When diamond cubic Si (Fd3̄m) is calculated with PET-OMAD-S (machine-learned potential), the isotropic shear modulus μ (Hill approximation) is 50.73 GPa, the Hill-averaged Young's modulus is 127.6 GPa, the elastic stiffness constant C11 is 137.4 GPa, the elastic stiffness constant C12 is 63.01 GPa, the elastic stiffness constant C44 is 62.44 GPa and the Voigt-Reuss-Hill Poisson ratio ν_VRH is 0.258. Experiment gives it a shear modulus of 63.7 GPa (diamond cubic, 300 K, square root of c44(c11-c12)/2 from single-crystal constants), a Young's modulus of 163 GPa (single crystal, listed for {111} crack plane), a C11 of 166 GPa (diamond, single crystal, pure), a C12 of 63.9 GPa (cubic, single crystal, 298 K), a C44 of 79.6 GPa (diamond, single crystal, pure) and a Poisson's ratio of 0.28 (cubic). We ran PET-OMat-S (machine-learned potential) on CSi₄Sn (P2/c) and found that its isotropic shear modulus μ (Hill approximation) is 55.78 GPa, its Hill-averaged Young's modulus is 139.7 GPa, its highest Gamma-point phonon wavenumber of the calculated cell is 711.9 1/cm and its ΔH_mix relative to SnSi₂ (I41/amd) and CSi₂ (I41/amd) is 92.53 meV per atom. When As₂Nb₃P₄Ta₃ (Cm) is calculated with MACE-MPA-0 (machine-learned potential), the isotropic shear modulus μ (Hill approximation) is 117.4 GPa, the Hill-averaged Young's modulus is 296.3 GPa, the highest Gamma-point phonon wavenumber of the calculated cell is 334.2 1/cm, the ΔH_mix relative to Nb₃AsP₂ (Cm) and Ta₃AsP₂ (Cm) is 3.855 meV per atom, the Voigt-Reuss-Hill Poisson ratio ν_VRH is 0.262 and the polycrystalline longitudinal elastic wave velocity vl is 6.229 km/s. We ran r2SCAN meta-GGA on ordered Al₀.₂₅In₀.₇₅N (P4̄3m) and found that its isotropic shear modulus μ (Hill approximation) is 68.66 GPa, its Hill-averaged Young's modulus is 179.6 GPa, its ΔH_mix relative to InN (F4̄3m) and AlN (F4̄3m) is 37.43 meV per atom, its Voigt-Reuss-Hill Poisson ratio ν_VRH is 0.308, its empirical-model Hv is 10.37 GPa and its polycrystalline longitudinal elastic wave velocity vl is 6.277 km/s. We ran PET-OMat-S (machine-learned potential) on Ga5PAs2Sb2 (R3m) and found that its isotropic shear modulus μ (Hill approximation) is 33.28 GPa, its Hill-averaged Young's modulus is 82.78 GPa, its elastic stiffness constant C11 is 102.1 GPa, its elastic stiffness constant C12 is 31.47 GPa, its elastic stiffness constant C13 is 25.97 GPa and its elastic stiffness constant C33 is 113.4 GPa. We ran SevenNet-l3i5 (machine-learned potential) on GeNbSi₃Ti (C2) and found that its isotropic shear modulus μ (Hill approximation) is 74.10 GPa, its Hill-averaged Young's modulus is 189.8 GPa, its Voigt-Reuss-Hill Poisson ratio ν_VRH is 0.281, its polycrystalline longitudinal elastic wave velocity vl is 6.628 km/s, its speed of sound (shear waves, polycrystal) is 3.659 km/s and its Debye characteristic temperature from elastic data is 493.5 K. We ran PET-OMAD-S (machine-learned potential) on BaSrGa3Al (P3m1) and found that its isotropic shear modulus μ (Hill approximation) is 26.75 GPa, its Hill-averaged Young's modulus is 65.18 GPa, its elastic stiffness constant C11 is 87.60 GPa, its elastic stiffness constant C12 is 25.72 GPa, its elastic stiffness constant C13 is 17.50 GPa and its elastic stiffness constant C33 is 58.82 GPa. When AsIn₃PSb (Imm2) is calculated with DFT (PBEsol) (remark: doubtful), the isotropic shear modulus μ (Hill approximation) is 23.71 GPa, the Hill-averaged Young's modulus is 61.97 GPa, the Voigt-Reuss-Hill Poisson ratio ν_VRH is 0.307, the empirical-model Hv is 3.581 GPa, the polycrystalline longitudinal elastic wave velocity vl is 3.965 km/s and the speed of sound (shear waves, polycrystal) is 2.094 km/s. We ran PET-OMat-S (machine-learned potential) on Al3As2P (Cc) and found that its isotropic shear modulus μ (Hill approximation) is 41.80 GPa, its Hill-averaged Young's modulus is 105.0 GPa, its highest Gamma-point phonon wavenumber of the calculated cell is 408.6 1/cm, its ΔH_mix relative to AlP (F4̄3m) and AlAs (F4̄3m) is 2.717 meV per atom, its Voigt-Reuss-Hill Poisson ratio ν_VRH is 0.256 and its empirical-model Hv is 6.312 GPa. We ran Stillinger-Weber (force field) on ordered Cd₀.₅Hg₀.₅Te (P4̄m2) and found that its isotropic shear modulus μ (Hill approximation) is 17.07 GPa, its Hill-averaged Young's modulus is 45.15 GPa, its ΔH_mix relative to HgTe (F4̄3m) and CdTe (F4̄3m) is 0.02 meV per atom, its Voigt-Reuss-Hill Poisson ratio ν_VRH is 0.323, its polycrystalline longitudinal elastic wave velocity vl is 3.059 km/s and its speed of sound (shear waves, polycrystal) is 1.565 km/s. When CrFeSeTe (P3m1) is calculated with MACE-MPA-0 (machine-learned potential), the isotropic shear modulus μ (Hill approximation) is 23.99 GPa, the Hill-averaged Young's modulus is 61.71 GPa, the elastic stiffness constant C11 is 84.53 GPa, the elastic stiffness constant C12 is 41.49 GPa, the elastic stiffness constant C13 is 33.80 GPa and the elastic stiffness constant C33 is 56.99 GPa. When GeN₄Sn₂ (P2₁/m) is calculated with DFT (PBEsol), the isotropic shear modulus μ (Hill approximation) is 40.99 GPa, the Hill-averaged Young's modulus is 111.8 GPa, the highest Gamma-point phonon wavenumber of the calculated cell is 833.7 1/cm, the ΔH_mix relative to Ge₃N₄ (P63/m) and Sn₃N₄ (P63/m) is 35.81 meV per atom, the Voigt-Reuss-Hill Poisson ratio ν_VRH is 0.363 and the empirical-model Hv is 6.190 GPa. When ordered InSe₀.₅S₀.₅ (P3m1) is calculated with PBE+D3(BJ), the isotropic shear modulus μ (Hill approximation) is 15.64 GPa, the Hill-averaged Young's modulus is 39.60 GPa, the elastic stiffness constant C11 is 68.03 GPa, the elastic stiffness constant C12 is 23.37 GPa, the elastic stiffness constant C13 is 13.43 GPa and the elastic stiffness constant C33 is 34.85 GPa. When Hf₃O₈W (Cmmm) is calculated with MACE-MPA-0 (machine-learned potential), the isotropic shear modulus μ (Hill approximation) is 73.62 GPa, the Hill-averaged Young's modulus is 196.5 GPa, the Voigt-Reuss-Hill Poisson ratio ν_VRH is 0.335, the polycrystalline longitudinal elastic wave velocity vl is 5.669 km/s, the speed of sound (shear waves, polycrystal) is 2.825 km/s and the Debye characteristic temperature from elastic data is 404.4 K. When NiRu₂ (P3̄m1) is calculated with MACE-MPA-0 (machine-learned potential), the isotropic shear modulus μ (Hill approximation) is 132.8 GPa, the Hill-averaged Young's modulus is 337.8 GPa, the elastic stiffness constant C11 is 508.0 GPa, the elastic stiffness constant C12 is 172.1 GPa, the elastic stiffness constant C13 is 120.1 GPa and the elastic stiffness constant C33 is 402.1 GPa. When Al₂Cd₂InO₈Sc (Pm) is calculated with MACE-MPA-0 (machine-learned potential), the isotropic shear modulus μ (Hill approximation) is 41.48 GPa, the Hill-averaged Young's modulus is 113.7 GPa, the highest Gamma-point phonon wavenumber of the calculated cell is 657.3 1/cm, the ΔH_mix relative to ScCdAlO₄ (R3m) and InCdAlO₄ (R3m) is 9.480 meV per atom, the Voigt-Reuss-Hill Poisson ratio ν_VRH is 0.370 and the polycrystalline longitudinal elastic wave velocity vl is 6.097 km/s. We ran PET-OMat-S+D3(BJ) (machine-learned potential) on Ge5SiP6 (Cm) and found that its isotropic shear modulus μ (Hill approximation) is 37.07 GPa and its Hill-averaged Young's modulus is 87.50 GPa. When BaAg2GeSe4 (I222) is calculated with DFT (PBEsol), the isotropic shear modulus μ (Hill approximation) is 14.34 GPa, the Hill-averaged Young's modulus is 38.32 GPa, the Voigt-Reuss-Hill Poisson ratio ν_VRH is 0.337, the polycrystalline longitudinal elastic wave velocity vl is 3.126 km/s, the speed of sound (shear waves, polycrystal) is 1.552 km/s and the Debye characteristic temperature from elastic data is 175.3 K. We ran MACE-MPA-0 (machine-learned potential) on In3Al4PAs6 (Cm) and found that its isotropic shear modulus μ (Hill approximation) is 28.19 GPa, its Hill-averaged Young's modulus is 74.38 GPa and its highest Gamma-point phonon wavenumber of the calculated cell is 407.3 1/cm. We ran GFN1-xTB (tight binding) on zinc-blende Sn₀.₅Ge₀.₅ and found that its isotropic shear modulus μ (Hill approximation) is 22.33 GPa, its Hill-averaged Young's modulus is 60.12 GPa, its elastic stiffness constant C11 is 86.30 GPa, its elastic stiffness constant C12 is 54.39 GPa and its elastic stiffness constant C44 is 27.98 GPa. When Co₉Ir₂Rh (P6̄2m) is calculated with PET-OMat-S (machine-learned potential), the isotropic shear modulus μ (Hill approximation) is 107.8 GPa, the Hill-averaged Young's modulus is 273.8 GPa, the highest Gamma-point phonon wavenumber of the calculated cell is 278.3 1/cm, the ΔH_mix relative to IrCo₃ (P6̄m2) and RhCo₃ (P6̄m2) is -4.459 meV per atom, the Voigt-Reuss-Hill Poisson ratio ν_VRH is 0.270 and the polycrystalline longitudinal elastic wave velocity vl is 5.398 km/s. When HfN₈Nb₄Zr₃ (P6̄m2) is calculated with PET-MAD-S 1.6 (machine-learned potential), the isotropic shear modulus μ (Hill approximation) is 176.4 GPa, the Hill-averaged Young's modulus is 426.2 GPa, the elastic stiffness constant C11 is 486.5 GPa, the elastic stiffness constant C12 is 144.7 GPa, the elastic stiffness constant C13 is 93.59 GPa and the elastic stiffness constant C33 is 550.7 GPa. When AlAs₃Ga₂ (Pm) is calculated with PET-OMat-S (machine-learned potential), the isotropic shear modulus μ (Hill approximation) is 39.27 GPa, the Hill-averaged Young's modulus is 97.20 GPa, the highest Gamma-point phonon wavenumber of the calculated cell is 353.5 1/cm, the Voigt-Reuss-Hill Poisson ratio ν_VRH is 0.238, the empirical-model Hv is 5.929 GPa and the polycrystalline longitudinal elastic wave velocity vl is 5.000 km/s. We ran SevenNet-l3i5 (machine-learned potential) on CoRuSb₂Si₂ (R3m) and found that its isotropic shear modulus μ (Hill approximation) is 32.16 GPa, its Hill-averaged Young's modulus is 89.30 GPa, its elastic stiffness constant C11 is 173.9 GPa, its elastic stiffness constant C12 is 117.6 GPa, its elastic stiffness constant C13 is 108.6 GPa and its elastic stiffness constant C33 is 183.9 GPa.